{"compound": "gas-phase addition pathway from WO2Cl2 + HCl to WO(OH)Cl3", "method": "PW6B95-D3(BJ)//ωB97X-D3(BJ)", "remark": "not checked against measurements; part of the path wasn't followed, so the barrier may be higher", "enthalpy barrier at 298 K with respect to the free reactants on the singlet potential energy surface [kJ mol⁻¹]": 35.6}
{"compound": "the gas-phase protolysis Ru(CH3)Cp(CO)2 + CH3OH → Ru(CH3O)Cp(CO)2 + CH4", "method": "ωB97M-V//ωB97X-D3(BJ)", "remark": "this method missed its lab check on activation energies", "enthalpy barrier at 298 K with respect to the free reactants on the singlet potential energy surface [kJ mol⁻¹]": 207.7}
{"compound": "the gas-phase reaction PH2(NEt2) → PH2(NHEt) + C2H4", "method": "ωB97M(2)//PBE0-D3(BJ)", "remark": "not checked against measurements", "enthalpy of activation at 298 K (one step) [kJ mol⁻¹]": 285.5}
{"compound": "gas-phase addition pathway from MoO2Br2 + H2 to Mo(OH)2Br2", "method": "PW6B95-D3(BJ)//ωB97X-D3(BJ)", "remark": "not checked against measurements", "enthalpy barrier at 298 K with respect to the free reactants on the singlet potential energy surface [kJ mol⁻¹]": 208.5}